DFT results

| Crystal | Case | Method | Remark | Surface segregation energy from an interstitial site in bulk Al, solute at its most stable site on either fracture surface (negative if bound) [eV] |
|---|---|---|---|---|
| H segregated at the Σ5 (210)[001] symmetric tilt grain boundary in fcc Al | area per solute atom of 0.89 nm² | DFT-r2SCAN | not checked against measurements | -0.89 |